DFT results

* Ba₂Zn₂AsSbF₂ (space group P4mm): LDA formation energy -1.9 eV/atom